First-principles data

CH3CNHCH3(a) → CH3CNHCH2(a) + H(a) on the Ru(0001) facet was studied in harmonic transition-state theory on rev-vdW-DF2 (remark: this method missed its lab check on barriers), where its base-10 logarithm of the forward reaction rate constant in s⁻¹ at 200 °C equals 6.2, its base-10 logarithm of the forward reaction rate constant in s⁻¹ at 300 °C equals 7.3, its base-10 logarithm of the forward reaction rate constant in s⁻¹ at 400 °C equals 8.1 and its 300 °C reverse rate constant per site at unit coverages, log10(k/s⁻¹) equals 5.4.

the elementary step BH3* + I* → BH2* + HI* on Mo(321) was studied in harmonic transition-state theory on optB88-vdW//rev-vdW-DF2 (remark: the same calculation in rev-vdW-DF2 missed its lab check on barriers), where its log10 of the site-normalized forward rate constant in s⁻¹ at unit coverages, 200 °C equals -12.9, its log10 of the site-normalized forward rate constant in s⁻¹ at unit coverages, 300 °C equals -8.2, its log10 of the site-normalized forward rate constant in s⁻¹ at unit coverages, 400 °C equals -4.9 and its 300 °C reverse rate constant per site at unit coverages, log10(k/s⁻¹) equals 7.0.

Within harmonic transition-state theory on r²SCAN+rVV10//rev-vdW-DF2, the reaction cyclo[CH2CHCHCHCHCH]* → C6H6* + H* on Si-terminated TiSi(210) (axes b < c < a) (remark: the same calculation in rev-vdW-DF2 missed its lab check on barriers) is found to have a base-10 logarithm of the forward reaction rate constant in s⁻¹ at 200 °C of 9.8, a base-10 logarithm of the forward reaction rate constant in s⁻¹ at 300 °C of 10.6, a base-10 logarithm of the forward reaction rate constant in s⁻¹ at 400 °C of 11.2 and a 300 °C reverse rate constant per site at unit coverages, log10(k/s⁻¹) of 3.9.

loss of one H atom from adsorbed HN(CH3)2 to the surface, forming N(CH3)2* and H*, on Si-terminated Mo5Si3(110) was studied in harmonic transition-state theory on r²SCAN+rVV10//rev-vdW-DF2 (remark: the same calculation in rev-vdW-DF2 missed its lab check on barriers), where its base-10 logarithm of the forward reaction rate constant in s⁻¹ at 200 °C equals 6.1, its base-10 logarithm of the forward reaction rate constant in s⁻¹ at 300 °C equals 7.3, its base-10 logarithm of the forward reaction rate constant in s⁻¹ at 400 °C equals 8.3, its 300 °C reverse rate constant per site at unit coverages, log10(k/s⁻¹) equals -0.3 and its log10 γ at 300 °C, γ = reaction probability per gas-surface collision equals -0.5.

the reaction Rh(EtCp)(cod)* + O* → Rh(cyclo[CCH2CH2CHCHCH2CH2CH])(EtCp)* + OH* on Rh(211) (cod: 1,5-cyclooctadiene) was studied in harmonic transition-state theory on optB88-vdW//rev-vdW-DF2 (remark: the same calculation in rev-vdW-DF2 missed its lab check on barriers; the barrier may be far too high, as the path may not begin at the reactant's lowest pose), where its log10 of the site-normalized forward rate constant in s⁻¹ at unit coverages, 200 °C equals 3.8, its log10 of the site-normalized forward rate constant in s⁻¹ at unit coverages, 300 °C equals 5.3, its log10 of the site-normalized forward rate constant in s⁻¹ at unit coverages, 400 °C equals 6.4 and its 300 °C reverse rate constant per site at unit coverages, log10(k/s⁻¹) equals -0.4.

Within harmonic transition-state theory on rev-vdW-DF2, the surface reaction CH3NH_ads → CH3N_ads + H_ads on Al3Sc(111), Al/Sc termination (remark: this method missed its lab check on barriers) is found to have a base-10 logarithm of the forward reaction rate constant in s⁻¹ at 200 °C of 6.2, a base-10 logarithm of the forward reaction rate constant in s⁻¹ at 300 °C of 7.4, a base-10 logarithm of the forward reaction rate constant in s⁻¹ at 400 °C of 8.2 and a 300 °C reverse rate constant per site at unit coverages, log10(k/s⁻¹) of 0.2.

Within harmonic transition-state theory on rev-vdW-DF2, C2* decomposition to 2 C* over iridium (111) (remark: this method missed its lab check on barriers) is found to have a base-10 logarithm of the forward reaction rate constant in s⁻¹ at 200 °C of 2.8, a base-10 logarithm of the forward reaction rate constant in s⁻¹ at 300 °C of 4.6, a base-10 logarithm of the forward reaction rate constant in s⁻¹ at 400 °C of 5.8 and a 300 °C reverse rate constant per site at unit coverages, log10(k/s⁻¹) of -3.3.

the reaction WOBr3* → WOBr2* + Br* on W(110) was studied in harmonic transition-state theory on RPBE//rev-vdW-DF2 (remark: a bond is so stretched that an adsorbate may be little more than its pieces; the barrier may be too low, as DFT didn't follow the whole path; the path may not begin at the reactant's pose; DFT didn't follow the whole path), where its base-10 logarithm of the forward reaction rate constant in s⁻¹ at 200 °C equals 10.0, its base-10 logarithm of the forward reaction rate constant in s⁻¹ at 300 °C equals 10.4 and its base-10 logarithm of the forward reaction rate constant in s⁻¹ at 400 °C equals 10.7.

Within harmonic transition-state theory on RPBE//rev-vdW-DF2, Ni(CH3C(O)CHC(CH2)O)(acac) dissociation to Ni(acac) + CH3C(O)CHC(CH2)O (all species adsorbed on Ni(111)) (acac: acetylacetonate) is found to have a base-10 logarithm of the forward reaction rate constant in s⁻¹ at 200 °C of 6.8, a base-10 logarithm of the forward reaction rate constant in s⁻¹ at 300 °C of 8.0, a base-10 logarithm of the forward reaction rate constant in s⁻¹ at 400 °C of 8.8 and a 300 °C reverse rate constant per site at unit coverages, log10(k/s⁻¹) of 1.9.

the reaction Ru(cyclo[C(CHCH3)CHCHCHCH])(EtCp)* → Ru(EtCp)* + cyclo[C(CHCH3)CHCHCHCH]* on Al-terminated RuAl(100) was studied in harmonic transition-state theory on rev-vdW-DF2 (remark: this method missed its lab check on barriers; a bond is so stretched that an adsorbate may be little more than its pieces), where its base-10 logarithm of the forward reaction rate constant in s⁻¹ at 200 °C equals 11.4, its base-10 logarithm of the forward reaction rate constant in s⁻¹ at 300 °C equals 11.6 and its base-10 logarithm of the forward reaction rate constant in s⁻¹ at 400 °C equals 11.7.

the cleavage of adsorbed CHCHCHCHCHC into adsorbed CHCHCCHCHC and one H adatom on the Si-terminated (021) face of TiSi2 in the C49 structure (lattice constants ordered a < c < b) was studied in harmonic transition-state theory on rev-vdW-DF2 (remark: this method missed its lab check on barriers; the barrier may be far too high, as the path may not begin at the reactant's lowest pose), where its base-10 logarithm of the forward reaction rate constant in s⁻¹ at 200 °C equals 7.0, its base-10 logarithm of the forward reaction rate constant in s⁻¹ at 300 °C equals 8.1 and its base-10 logarithm of the forward reaction rate constant in s⁻¹ at 400 °C equals 8.9.

the elementary step Mo(NH)Br* + H* → Mo(NH)* + HBr* on β-Mo2N(001) with mixed Mo/N termination was studied in harmonic transition-state theory on optB88-vdW//rev-vdW-DF2 (remark: the same calculation in rev-vdW-DF2 missed its lab check on barriers; probably too high; only an estimate, as no saddle converged), where its log10 of the site-normalized forward rate constant in s⁻¹ at unit coverages, 200 °C equals -16.0, its log10 of the site-normalized forward rate constant in s⁻¹ at unit coverages, 300 °C equals -10.7 and its log10 of the site-normalized forward rate constant in s⁻¹ at unit coverages, 400 °C equals -6.9.

Al/Co-terminated CoAl(110): AlH(N(CH3)2)* -> AlH* + N(CH3)2* was studied in harmonic transition-state theory on optB88-vdW//rev-vdW-DF2 (remark: the same calculation in rev-vdW-DF2 missed its lab check on barriers), where its base-10 logarithm of the forward reaction rate constant in s⁻¹ at 200 °C equals -1.5, its base-10 logarithm of the forward reaction rate constant in s⁻¹ at 300 °C equals 0.7, its base-10 logarithm of the forward reaction rate constant in s⁻¹ at 400 °C equals 2.3 and its 300 °C reverse rate constant per site at unit coverages, log10(k/s⁻¹) equals 8.5.

Within harmonic transition-state theory on rev-vdW-DF2, the reaction cyclo[CH(SiCl)CHCHCHCH]* → cyclo[CH(Si)CHCHCHCH]* + Cl* on Mo/Si-terminated tetragonal MoSi2(110) (remark: this method missed its lab check on barriers; the saddle is mainly another motion than the bond's breaking) is found to have a base-10 logarithm of the forward reaction rate constant in s⁻¹ at 200 °C of 6.8, a base-10 logarithm of the forward reaction rate constant in s⁻¹ at 300 °C of 8.1, a base-10 logarithm of the forward reaction rate constant in s⁻¹ at 400 °C of 8.9 and a 300 °C reverse rate constant per site at unit coverages, log10(k/s⁻¹) of 8.7.

CHC(a) → C2(a) + H(a) on the Co(0001) facet was studied in harmonic transition-state theory on r²SCAN+rVV10//rev-vdW-DF2 (remark: the same calculation in rev-vdW-DF2 missed its lab check on barriers), where its base-10 logarithm of the forward reaction rate constant in s⁻¹ at 200 °C equals 1.1, its base-10 logarithm of the forward reaction rate constant in s⁻¹ at 300 °C equals 3.3, its base-10 logarithm of the forward reaction rate constant in s⁻¹ at 400 °C equals 4.9 and its 300 °C reverse rate constant per site at unit coverages, log10(k/s⁻¹) equals 5.6.

TiI4(ads) → TiI3(ads) + I(ads) on Al-terminated γ-TiAl(110) was studied in harmonic transition-state theory on optB88-vdW//rev-vdW-DF2 (remark: the same calculation in rev-vdW-DF2 missed its lab check on barriers; an adsorbed state has a lower form, perhaps behind a barrier; DFT didn't follow the whole path), where its base-10 logarithm of the forward reaction rate constant in s⁻¹ at 200 °C equals 10.1, its base-10 logarithm of the forward reaction rate constant in s⁻¹ at 300 °C equals 10.5 and its base-10 logarithm of the forward reaction rate constant in s⁻¹ at 400 °C equals 10.7.

loss of one F atom from adsorbed SiF2CH3 to the surface, forming SiFCH3* and F*, on Si-terminated Mo3Si(110) was studied in harmonic transition-state theory on r²SCAN+rVV10//rev-vdW-DF2 (remark: the same calculation in rev-vdW-DF2 missed its lab check on barriers), where its base-10 logarithm of the forward reaction rate constant in s⁻¹ at 200 °C equals 8.8, its base-10 logarithm of the forward reaction rate constant in s⁻¹ at 300 °C equals 9.5, its base-10 logarithm of the forward reaction rate constant in s⁻¹ at 400 °C equals 10.0 and its 300 °C reverse rate constant per site at unit coverages, log10(k/s⁻¹) equals 11.1.

scission of SiH3F* into SiH3* and F* on the (100) face of the δ phase of Ni2Si terminated by Ni (axes b < a < c) was studied in harmonic transition-state theory on RPBE//rev-vdW-DF2 (remark: it probably has a faster way to split; only an estimate, as no saddle converged), where its base-10 logarithm of the forward reaction rate constant in s⁻¹ at 200 °C equals 2.0, its base-10 logarithm of the forward reaction rate constant in s⁻¹ at 300 °C equals 3.7, its base-10 logarithm of the forward reaction rate constant in s⁻¹ at 400 °C equals 5.0, its 300 °C reverse rate constant per site at unit coverages, log10(k/s⁻¹) equals 6.4 and its log10 γ at 300 °C, γ = reaction probability per gas-surface collision equals -2.5.

the reaction CCHCHCHC* → CHCHCHC* + C* on Ni/Si-terminated NiSi(010) (axes b < a < c) was studied in harmonic transition-state theory on optB88-vdW//rev-vdW-DF2 (remark: the same calculation in rev-vdW-DF2 missed its lab check on barriers; the surface itself rearranges), where its base-10 logarithm of the forward reaction rate constant in s⁻¹ at 200 °C equals -2.3, its base-10 logarithm of the forward reaction rate constant in s⁻¹ at 300 °C equals 0.4, its base-10 logarithm of the forward reaction rate constant in s⁻¹ at 400 °C equals 2.4 and its 300 °C reverse rate constant per site at unit coverages, log10(k/s⁻¹) equals -2.3.

Within harmonic transition-state theory on RPBE//rev-vdW-DF2, loss of one H atom from adsorbed COH to the surface, forming CO* and H*, on Al-terminated Al3Ti(110) is found to have a base-10 logarithm of the forward reaction rate constant in s⁻¹ at 200 °C of 5.6, a base-10 logarithm of the forward reaction rate constant in s⁻¹ at 300 °C of 6.9, a base-10 logarithm of the forward reaction rate constant in s⁻¹ at 400 °C of 7.8 and a 300 °C reverse rate constant per site at unit coverages, log10(k/s⁻¹) of -1.5.

Ir(CH2CHCH2)(CO)* → Ir(CO)* + CH2CHCH2* over the Si-terminated (011) facet of IrSi (b < a < c) was studied in harmonic transition-state theory on optB88-vdW//rev-vdW-DF2 (remark: the same calculation in rev-vdW-DF2 missed its lab check on barriers), where its base-10 logarithm of the forward reaction rate constant in s⁻¹ at 200 °C equals 8.8, its base-10 logarithm of the forward reaction rate constant in s⁻¹ at 300 °C equals 9.5, its base-10 logarithm of the forward reaction rate constant in s⁻¹ at 400 °C equals 10.0 and its 300 °C reverse rate constant per site at unit coverages, log10(k/s⁻¹) equals 9.7.

the reaction AlH(CH3)Cl* → AlH(CH3)* + Cl* on Al/Ir-terminated IrAl(110) was studied in harmonic transition-state theory on r²SCAN+rVV10//rev-vdW-DF2 (remark: the same calculation in rev-vdW-DF2 missed its lab check on barriers; a bond is so stretched that an adsorbate may be little more than its pieces), where its base-10 logarithm of the forward reaction rate constant in s⁻¹ at 200 °C equals 10.6, its base-10 logarithm of the forward reaction rate constant in s⁻¹ at 300 °C equals 10.9, its base-10 logarithm of the forward reaction rate constant in s⁻¹ at 400 °C equals 11.2 and its 300 °C reverse rate constant per site at unit coverages, log10(k/s⁻¹) equals 11.6.

Within harmonic transition-state theory on RPBE//rev-vdW-DF2, the reaction CH2CHO* → CHCHO* + H* on Cu(111) is found to have a base-10 logarithm of the forward reaction rate constant in s⁻¹ at 200 °C of 1.5, a base-10 logarithm of the forward reaction rate constant in s⁻¹ at 300 °C of 3.5, a base-10 logarithm of the forward reaction rate constant in s⁻¹ at 400 °C of 4.9 and a 300 °C reverse rate constant per site at unit coverages, log10(k/s⁻¹) of 5.8.

Within harmonic transition-state theory on RPBE//rev-vdW-DF2, Rh(PF3)2* + AlH3Cl* → RhH(PF3)2* + AlH2Cl* on RhAl(110) (Al/Rh termination) (remark: only an estimate, as no saddle converged) is found to have a log10 of the site-normalized forward rate constant in s⁻¹ at unit coverages, 200 °C of -8.9, a log10 of the site-normalized forward rate constant in s⁻¹ at unit coverages, 300 °C of -5.1, a log10 of the site-normalized forward rate constant in s⁻¹ at unit coverages, 400 °C of -2.4 and a 300 °C reverse rate constant per site at unit coverages, log10(k/s⁻¹) of -9.1.